Calculated properties

Compound & Symmetry & System & Functional & Remark & Result \\
\hline
Mg8AuAl2 & Immm & - & MACE-MPA-0 (machine-learned potential) & - & average volume per atom 21 Å^3/atom \\
CsOsF6 & R-3m & - & DFT (r2SCAN) & - & net magnetization 0.4 Bohr magnetons per atom \\
PtSbSe & P213 & (001)-oriented surface, 6.3 Å film & SOGGA & - & vacuum work function 4.6 eV \\
La2AgSi & P21/m & La_Ag^{0} defect, 32-atom cell, from the pure elements & SevenNet-0 (machine-learned potential) & - & E_form 0.8 eV \\
CaMnFeSi2 & I-4m2 & (100)-oriented surface, 7.7 Å film & v2-sregTM & - & calculated electronic band gap 0.0 eV \\
WIr & P4/mmm & - & GAM & - & density of states N(E) averaged over approximately EF ± 0.2 eV 0.435 states/eV per atom; average Fermi velocity 7.715 10⁵ m/s \\
Sc8As3Te3Se & R-3m & neutral Te vacancy, 30-atom cell, from the pure elements & DFT (PBEsol) & - & E_form 3.3 eV \\
Ca3Al4Sn2 & P31m & Mg_Sn defect, 1 in 6 & r²SCAN+SOC & - & density of states N(E) averaged over approximately EF ± 0.4 eV 0.354 states/eV per atom \\
KCO2H & Cmcm & (100) surface, 8.8 Å film & DFT (PBEsol) & - & IP 6.7 eV \\
HfZr4Zn & P4/mmm & (110)-oriented surface, 8.9 Å film & DFT (LDA) & doubtful: it includes the strain energy of another functional's geometry & surface energy σ 1.7 J m-2 \\
GeSb4Se4 & P-3m1 & Pb substituting for Ge, 1 in 4 & MACE-MPA-0 (machine-learned potential) & doubtful: it includes the strain energy of another functional's geometry & substitution energy E_sub -0.6 eV \\
LaSbO4 & C2/c & (001)-oriented surface, 10.2 Å film & hybrid DFT (HSE06) & - & conduction band minimum below the vacuum level 2.9 eV \\
ordered Cd0.625Hg0.375Te & Cm & - & DFT (r2SCAN) & - & lattice constant a 30.41 Å; unit-cell parameter b 4.644 Å; unit-cell edge length c 8.041 Å \\
RuCo4Ni3 & Pmm2 & (110)-oriented surface, 10.1 Å film & DFT (PBEsol) & - & density of states N(E) averaged over approximately EF ± 0.2 eV 1.359 states/eV per atom; electron spin polarization in an energy window around EF -40.56 %; maximum site-projected spin moment 1.823 μB \\
ordered Sc0.5Al0.5N & - & (001)-oriented film, about 8 Å thick ({100} on the underlying cubic axes) & hybrid DFT (HSE06) & - & IP 3.6 eV \\
Ge2SSe & Pmc21 & sheet, 3 layers & DFT (LDA) & - & cleavage energy 0.5 J m-2 \\
PtCu4 & - & (001) film, about 7 Å thick, with Fe for the outermost Cu & hybrid DFT (HSE06) & - & vacuum work function 4.6 eV \\
Mg2GeSi2O8 & C2/m & V_O^{0} defect (site 2 of 4), 26-atom cell & hybrid DFT (HSE06) & - & calculated largest energy gap near the Fermi level 5.013 eV; calculated energy gap between occupied and unoccupied states 5.013 eV \\
InGaAl2N4 & I-42m & In_Al^{0} defect, 40-atom cell, from the pure elements & vdW-DF3-opt2 & - & E_form 3.2 eV \\
FeCo4Pt & - & (10-10)-oriented film, about 10 Å thick, with Pd for the outermost Co & DFT (PBEsol) & - & vacuum work function 4.6 eV \\
PtPd9Au2 & P4/mmm & V_Au^{0} defect, 24-atom cell & DFT (PBEsol) & - & density of states N(E) averaged over approximately EF ± 0.4 eV 1.503 states/eV per atom \\
AgZn2GaO4 & I-42m & (100)-oriented surface, 12.0 Å film & DFT (r2SCAN) & - & calculated min. direct gap 0.914 eV \\
hcp Co & P63/mmc & Hf substituting for Co, 1 in 36 & MACE-MPA-0 (machine-learned potential) & - & substitution energy E_sub -0.1 eV \\
Sr2PtAuAl12 & I4/mmm & - & HSEsol+SOC & - & calculated electronic band gap 0.0 eV \\